Computed values

We ran r2SCAN+rVV10 on tetragonal P42/nmc HfO₂ co-doped with Al on 6.25% of cation sites and F on 3.12% of anion sites (relaxed lattice parameters and positions (zero stress), one Hf₃₀Al₂O₆₂F₂ SQS, no configurational averaging) and found that its effective coordination number of Al is 4.4, its mean bond length of Al is 1.842 Å, its effective coordination number of Hf is 6.5, its mean bond length of Hf is 2.125 Å, its effective coordination number of O is 3.1 and its mean bond length of O is 2.103 Å.
When the metal with the most spin at an O vacancy (charge +1) in amorphous oxide of In and Ga in the atomic ratio 1:2 is calculated with DFT-r2SCAN (remark: not checked against measurements; a learned potential made the glass; this method's Ga and In couplings were 30 to 70% too small in two measured radicals; the isotropic part lacks core polarization; such forms are almost never the stable ones; some sites may ionize in a larger cell), the isotropic ⁶⁹Ga hyperfine coupling (highest of 19 sites where that is Ga) is 3832 MHz and the scatter (1σ) of the isotropic ⁶⁹Ga hyperfine coupling (over 19 sites where that is Ga) is 781 MHz.